DFT results

cubic Pt7Sb [No. 225], neutral Pt monovacancy (V_Pt) (next to 12 Pt), 32-atom cell | r²SCAN | mean outward displacement of first-shell atoms from the defect site: -0.052 Å | maximum host-atom displacement: 0.052 Å
tetragonal GdCo2Si2 [No. 139], neutral Si monovacancy (V_Si), 40-atom cell | PBEsol | mean outward displacement of first-shell atoms from the defect site: -0.024 Å | maximum host-atom displacement: 0.071 Å
cubic Mg3ZnO4 [No. 215], neutral Zn-on-Mg antisite (Zn_Mg), 32-atom cell | r²SCAN | mean outward displacement of first-shell atoms from the defect site: 0.018 Å | maximum host-atom displacement: 0.022 Å
tetragonal Ta3V4Sn [No. 123], neutral Sn-on-vanadium antisite (Sn_V), 32-atom cell | r²SCAN | mean outward displacement of first-shell atoms from the defect site: 0.052 Å | maximum host-atom displacement: 0.153 Å